According to r²SCAN, TiGaAl$_2$Sb$_4$ (#115) has a largest local magnetic moment (spin contribution) of 0.911 Bohr magnetons.